Simulation summary

| Crystal | Symmetry | System | expt. | Theory | Result |
|---|---|---|---|---|---|
| zinc-blende AlAs | F-43m | under uniaxial strain of -2.4% in the [110] direction | unstrained AlAs (zinc blende, F-43m): electron mass = 0.71 m_e (density-of-states) | DFT (LDA) | electron effective mass 0.32 electron masses |
| rhombohedral Li5Zn2 | R-3m | - | - | DFT-PBEsol | phonon-limited resistivity at 300 K 19.0 μΩ cm |